First-principles data

HSE06 hybrid DFT run on NaAgAl2Se4 (space group I-4) (remark: doubtful: the cell and its end members may not have kept one structure) finished: mixing energy relative to AgAlSe2 and NaAlSe2 in the I-42d structure = 10.30 meV atom⁻¹